DFT results

Compound; Symmetry; Theory; Remark; Enthalpy of mixing ΔH_mix from the Pca21 end members MgGaAsO and MgAlAsO [meV atom⁻¹]
triclinic ordered MgAl0.75Ga0.25AsO; No. 1; r²SCAN+D3(BJ); doubtful: it includes the strain energy of another functional's geometry; 0.634